Simulation summary

An O atom (bonded to 3 In and 1 Ga; 2.65 Å from the defect) at an O vacancy (charge 0; the missing O was bonded to 2 In and 1 Ga; nearest metals Ga at 1.6 Å, In at 1.7 Å, In at 2.5 Å, In at 3.5 Å and In at 3.5 Å) in a-InGaZnO4 obtained at a quenching rate of 270 K ps⁻¹ was studied in LAK on r2SCAN geometries (remark: such values missed their lab check; a learned potential made the glass), where its electric quadrupole coupling constant C_Q of the O-17 nucleus equals 2.75 MHz.